Q: What does r²SCAN+rVV10 give for a Ga atom (in C4H10Ga; bonded to 2 C, and to 2 O of the surface) of the adsorbed product of the step O-H* + GaEt3 → O-GaEt2* + C2H6 on hydroxylated β-Ga2O3(010), with 5.8 terminal OH and 5.8 bridging OH per nm² (coverage 0.73 per nm²) (remark: the product may have lower forms)?
A: The Ga-C bond length (min) is 1.97 Å, the longest Ga–C bond is 1.99 Å, the distance from Ga to the nearest surface O atom is 1.93 Å, the maximum Ga–O bond distance to the substrate is 2.00 Å and the z − z(top heavy atom of the adsorbate-free surface) is 0.1 Å.